DFT results

Bi2PoTe2 (space group R-3m) by rev-vdW-DF2 => magnetic moment 0.00 μB/atom